{"compound": "Zn(C2H5)2 on acac-precovered Ir(111) (3.1 acac/nm²)", "system": "1.61 nm² cell, acac: acetylacetonate", "method": "RPBE//rev-vdW-DF2", "remark": "the layer has a lower arrangement that the search missed; the search may have missed a lower arrangement of the layer; a rough estimate, and no saddle", "energy for the molecule to squeeze through the adlayer, with the gas-phase molecule as zero [eV]": 0.81}
{"compound": "Ti(N(CH3)2)2Cl2 adsorbed on Al-terminated γ-TiAl(110) precovered with 7.3 CH3 per nm²", "system": "1.37 nm² surface supercell", "method": "rev-vdW-DF2", "remark": "a rough estimate, and no saddle; the path's top lies elsewhere", "energy for the molecule to squeeze through the adlayer, with the gas-phase molecule as zero [eV]": 1.21}
{"compound": "MoO2Br2 adsorbed on Si-terminated tetragonal MoSi2(112) precovered with 5.6 I per nm²", "system": "1.24 nm² cell", "method": "r2SCAN+rVV10//rev-vdW-DF2", "remark": "the search may have missed a lower arrangement of the layer; a rough estimate, and no saddle", "energy for the molecule to squeeze through the adlayer, with the gas-phase molecule as zero [eV]": 0.11}
{"compound": "SiH3CH3 on Si-terminated NbSi2(10-12) with a preadsorbed CH3O density of 7.8 × 10¹⁴ cm⁻²", "system": "1.53 nm² surface supercell", "method": "r2SCAN+rVV10//rev-vdW-DF2", "remark": "a rough estimate, and no saddle; the path's top lies elsewhere", "energy for the molecule to squeeze through the adlayer, with the gas-phase molecule as zero [eV]": 0.42}
{"compound": "Al(N(CH3)2)3 adsorbed on Al-terminated θ-CuAl2(001) precovered with 8.2 Cl per nm²", "system": "1.83 nm² surface supercell", "method": "r2SCAN+rVV10//rev-vdW-DF2", "remark": "a rough estimate, and no saddle; the path's top lies elsewhere", "energy for the molecule to squeeze through the adlayer, with the gas-phase molecule as zero [eV]": 1.01}
{"compound": "adsorbed H2 on Mo(321) with preadsorbed F at 10.8 atoms/nm²", "system": "1.11 nm² surface supercell", "method": "RPBE//rev-vdW-DF2", "remark": "a rough estimate, and no saddle", "energy for the molecule to squeeze through the adlayer, with the gas-phase molecule as zero [eV]": 0.80}
{"compound": "Al(C2H5)3 adsorbed on Al-terminated RuAl(100) precovered with 2.5 Me-amd per nm²", "system": "1.61 nm² cell, Me-amd: N,N'-dimethylacetamidinate", "method": "RPBE//rev-vdW-DF2", "remark": "a rough estimate, and no saddle; the path's top lies elsewhere", "energy for the molecule to squeeze through the adlayer, with the gas-phase molecule as zero [eV]": 2.90}